DFT results

According to r2SCAN meta-GGA, interstitial molecular N2 in amorphous In-Ga-Zn-O with In:Ga:Zn of 2:2:1 (relative to N2 gas with E_F at the conduction band minimum, for a void-adjacent site whose q = 0 configuration is molecular N2 with neither N metal-bound) (remark: a learned potential made the glass; not checked against measurements; without dispersion; one site in one model) has an E^f (q = 0) of 0.13 eV.

According to r2SCAN meta-GGA, regular In-O bonding site near the all-amorphous interface of Al2O3 on InGaZnO4 (2.0 Å into the amorphous InGaZnO4 from interface 1, total charge 0, reaction: In-O + NH3 → In-NH2 + H-O) (remark: one path at one site in one model; the bonds that change differ from those named; an end point may not be fully relaxed; the path dips below its end; not checked against measurements) has a reaction energy ΔE_r (E_FS − E_IS) of 0.38 eV.

At the r²SCAN-D4//ωB97X-D3(BJ) level, the gas-phase dissociative ionization e⁻ + GeMe3Et → GeMe2Et + CH3⁺ + 2 e⁻ (remark: not checked against measurements) shows a reaction threshold energy from thermochemistry at 0 K of 13.31 eV.

At the rev-vdW-DF2 level, one silicon atom incorporated at the niobium lattice site 1.2 Å below the NbSi2 (10-12) surface terminated by silicon (Si shifts off the site during geometry optimization) (remark: this method missed its lab check on pure metals) shows a substitution energy E_sub (Si on the Nb site, elemental solid reference states) of 2.39 eV and an E_segr from a like site at 4.1 Å depth to this site (negative if exothermic) of -1.58 eV.